Calculated properties

ScRh6As4 in P-6m2, Si substituting for As (9-fold site), 1 in 12 by OFR2 => density of states within about 0.4 eV of the Fermi energy 0.532 states/eV per atom
Ru-Cu-Al compound Ru$_4$Cu$_3$Al$_7$ in P4/mmm by HSE06 => density of states within about 0.4 eV of the Fermi energy 0.222 states/eV per atom, Hill shear modulus 104.4 GPa, isotropic Young's modulus in the Voigt–Reuss–Hill (VRH) scheme 260.7 GPa, elastic tensor component C$_{11}$ 305.6 GPa, elastic tensor component C$_{12}$ 126.5 GPa, elastic tensor component C$_{13}$ 102.7 GPa
Ti7VC2N6 in P1, neutral Ti vacancy (site 7 of 7), 32-atom cell by HSE12s => density of states within about 0.4 eV of the Fermi energy 0.293 states/eV per atom
SrCaIr2Si2 in P4mm by OFR2 => density of states within about 0.4 eV of the Fermi energy 0.463 states/eV per atom
Al-Rh-Ni-Ag compound Al$_2$Rh$_2$Ni$_3$Ag in P-4m2 by mBEEF => density of states within about 0.4 eV of the Fermi energy 0.658 states/eV per atom, spin polarization ratio near the Fermi energy -45.05 %, largest atomic spin magnetic moment 0.972 μB
molybdenum nickel silicide MoNi$_2$Si$_2$ in P4/mbm, As$_{\mathrm{Si}}$, 1 in 12 by HSE06 => density of states within about 0.4 eV of the Fermi energy 0.181 states/eV per atom
titanium niobium vanadium boride TiNb$_2$V$_2$B$_6$ in Cmmm by r2SCAN => density of states within about 0.4 eV of the Fermi energy 0.248 states/eV per atom
Ag6Sn5 in C2/m, neutral Ag vacancy (12-fold site), 33-atom cell by HSE06 => density of states within about 0.4 eV of the Fermi energy 0.314 states/eV per atom